Compound & Symmetry & Case & Method & Result & experimental value \\
\hline
Sc$_3$InN$_4$ (scandium indium nitride) & Cmmm, No. 65 & +1.5% equibiaxial strain in (001) & PET-MAD-S 1.6 (machine-learned potential) & volume 12 Å³/atom & - \\
Ag-Cu compound AgCu$_5$ & P4/mmm, No. 123 & - & GGA-PBEsol & calculated band gap 0.0 eV & - \\
BaAuZnGe$_2$ (barium gold zinc germanide) & I4mm, No. 107 & - & HSE & calculated band gap 0.0 eV & - \\
Mg-Hf-Ni-Pd compound Mg$_3$Hf$_3$NiPd$_5$ & Cmm2, No. 35 & - & r²SCAN & lattice constant a 4.584 Å; lattice constant b 13.77 Å; lattice constant c 6.486 Å; density 9.729 g/cm³; mean distance to the nearest neighbour 2.744 Å; shortest distance from Mg to its first shell of neighbours 2.803 Å & - \\
Pb2MnI6 & P-31m & - & DFT-LDA & elastic constant C33 26.53 GPa; elastic constant C44 7.37 GPa; Poisson's ratio (Hill average) 0.313 & - \\
InGa$_3$P$_2$Sb$_2$ & R3m, No. 160 & - & HISS+SOC & volume 25 Å³/atom & - \\
Ga$_3$AlPBiAs$_2$ & Pm, No. 6 & - & GFN1-xTB (tight binding) & volume 26 Å³/atom & - \\
CdZnIn$_4$O$_8$ (cadmium zinc indium oxide) & F$\bar{4}$3m, No. 216 & - & GGA-PBEsol & lowest optical phonon at the zone centre (negative if imaginary) 77.16 cm⁻¹; birefringence (extraordinary less ordinary index) 0.000 & - \\
InGaAs2 & Cmmm & - & B1WC & calculated band gap 0.7 eV & Ga0.5In0.5As (alloy, F-43m): band gap = 0.81 eV \\
Ba$_2$LaSbO$_6$ & Fm$\bar{3}$m, No. 225 & with the lattice vectors of Ba$_2$YSbO$_6$ & HSE06+BSE & refractive index at 589 nm with excitons 2.087 & - \\
SrSnP (strontium tin phosphide) & P4/nmm, No. 129 & - & r²SCAN & resistivity times mean free path, ρλ (along c) 84.94 10⁻¹⁶ Ω m² & - \\
Sr2Au4ZnAgAl4 & C2/m & at 1 GPa & r2SCAN+D4 & density of states within about 0.4 eV of the Fermi level 0.300 states/eV per atom & - \\